{"formula": "CF3C(O)CHC(CF)O adsorbed on the Al/Cu-terminated (101) surface of θ-CuAl2", "xc": "r2SCAN+rVV10//rev-vdW-DF2", "remark": "the same calculation in rev-vdW-DF2 missed its lab check", "formation energy referenced to gas-phase H2O, CH4, HF and H2 [eV]": 7.93}
{"formula": "gaseous PdCpH", "case": "name: (cyclopentadienyl)hydridopalladium", "xc": "PBE0-D3(BJ)//ωB97X-D3(BJ)", "ΔE_elec(triplet − singlet) [eV]": 0.37}
{"formula": "(001)-oriented monoclinic HfO2 after surface hydroxylation (7.6 × 10¹⁴ OH/cm² in bridging sites)", "case": "F atom (in F5Mo; bonded to Mo; accepting an H bond from O; one of 4 alike) of reacted MoF6 (split into F5MoO (with O from the slab, on Hf) and F (on Hf)), at a coverage of 0.95/nm²", "xc": "PBEsol ΔSCF on r2SCAN+rVV10 geometries", "remark": "not checked against measurements; other products may be lower", "F 1s binding energy shift relative to F bonded to Mo in gas-phase MoF6 [eV]": -2.45}
{"formula": "(101) face of alpha-cristobalite (SiO2) bearing 4.9 OCH3 groups per square nanometer", "case": "surface C atom (bonded to 3 H, and to S of the adsorbate; 0.8 Å above the adsorbate-free surface's top heavy atom) beside reacted EtSH (split into C3H8S (with CH3 from the slab, with no bond to the surface) and H (on O)), at a coverage of 0.61/nm²", "xc": "HSE06 ΔSCF on r2SCAN+rVV10 geometries", "remark": "its lab check passed, but had no case like this; other products may be lower", "C 1s core-level binding energy (CLBE, from the surface's pre-adsorption vacuum level, aligned to one measured peak) [eV]": 290.16}
{"formula": "CH2OH adsorbed on Mo(110) precovered with 1.1 PhMe per nm²", "case": "1.75 nm² cell", "xc": "rev-vdW-DF2", "minimum adsorbate–surface C–Mo distance [Å]": 2.33, "minimum adsorbate–surface O–Mo distance [Å]": 2.33, "r_max(C–H), adsorbate-internal bonds [Å]": 1.13, "intra-adsorbate C–O bond length [Å]": 1.48, "intra-adsorbate O–H bond length [Å]": 0.99}
{"formula": "reaction Rh(C2H4)2* → Rh(C2H4)* + C2H4* on the Al/Rh termination of RhAl(110) precovered by Al(CH3) at 4.0 per nm²", "case": "slab area 1.01 × 10⁻¹⁴ cm² per cell", "xc": "harmonic transition-state theory on rev-vdW-DF2", "remark": "this method missed its lab check on clean surfaces' barriers; the layer rearranges into a lower form than its reference", "300 °C reverse rate constant per site at unit coverages, log10(k/s⁻¹)": -0.6}
{"formula": "MgO", "sg": "Fm-3m", "case": "Li on Mg's site, net spin 1 μB at charge 0 and 0 μB at charge -1", "xc": "DD-r2SCAN", "mass-weighted structural difference ΔQ = (Σ m_i ΔR_i²)^½ between charge states 0 and -1 [amu^½ Å]": 1.54, "maximum atomic displacement between charge states 0 and -1 [Å]": 0.22}
{"formula": "single Zr atom adsorbed on Pt(111)", "xc": "transition-state theory on r2SCAN+rVV10", "remark": "this method missed its lab check on barriers; the program warned about an electronic state", "single-path hopping rate in the most favorable direction at 25 °C [s⁻¹]": 1.9e+09, "single-path hopping rate in the most favorable direction at 100 °C [s⁻¹]": 8.2e+09, "single-path hopping rate in the most favorable direction at 250 °C [s⁻¹]": 4.4e+10, "single-path hopping rate in the most favorable direction at 400 °C [s⁻¹]": 1.1e+11}
{"formula": "zircon-type HfSiO4", "case": "point defect Zn_Hf, overall spin moment 1 μB when the defect charge is +1, 0 μB when it is 0", "xc": "DFT (r2SCAN)", "remark": "the same atoms are lower as another defect; the spin is unsure; one charge would lose its carrier to a band; such energies were too low in their lab check", "vertical emission energy for radiative electron capture at charge state +1 [eV]": 5.72, "vertical optical ionization energy, hole to the valence band, initial charge state +1 [eV]": 0.27}
{"formula": "Ta4N3", "sg": "I4/mmm, #139", "case": "F trapped at a vacancy of N, energetically preferred site on the N sublattice", "xc": "r2SCAN+rVV10 on rescaled r2SCAN geometries", "remark": "not checked against measurements; includes the vacancy's move to another kind of site", "log10 of the vacancy concentration per host atom required to trap 50% of the F at 100 °C": -14.9, "log10 of the vacancy concentration per host atom required to trap 50% of the F at 400 °C": -8.2, "log10 of the vacancy concentration per host atom required to trap 50% of the F at 800 °C": -5.0}
{"formula": "Si–Ge bond oxidation reaction between SiH(OH)2-GeH3 (cluster representation of SiGe) and the aqueous H2O2/HCl system", "case": "nonconcerted oxidation, 3 additional explicit H₂O, 1 M preformed etchant complex", "xc": "ωB97M-V/C-PCM//B3LYP-D4", "remark": "this method missed its lab check", "Gibbs free energy of association of the separated reactants into the reactant complex at 25 °C [kJ mol⁻¹]": 17.4, "G(TS1) − G(separated reactants) for Si–O bond formation with H transfer at 25 °C [kJ mol⁻¹]": 45.9, "Gibbs free energy at 25 °C of adduct intermediate Int1 referenced to the infinitely separated reactants [kJ mol⁻¹]": 46.2, "G(TS2) − G(separated reactants) for H transfer at 25 °C [kJ mol⁻¹]": 50.5, "second-intermediate free energy referenced to the free reactants (adduct, 25 °C) [kJ mol⁻¹]": 47.2, "relative Gibbs free energy G_rel of TS3 versus separated reactants, Ge-O formation, Si-Ge and O-O bond breaking and H transfer, 25 °C [kJ mol⁻¹]": 77.7}
{"formula": "MgZnO2", "sg": "Pmc21, #26", "case": "point defect Ta_Mg, alloy with ordered site occupancies", "xc": "DD-RSH-CAM", "remark": "spin-orbit coupling matters here, and is left out; less sure for a partly filled d or f shell; the host's gap may be too wide", "transition level ε(2+/3+) measured from the VBM [eV]": 4.33, "transition level ε(2+/3+) measured down from the CBM [eV]": 1.41}